Calculated properties

HSE06 predicts that BeBO2Br (space group P2_1, no. 4) has a calculated electronic band gap of 4.42 eV.

PBE predicts that LuAgSn (space group P-62m) has a calculated electronic band gap of 0.00 eV.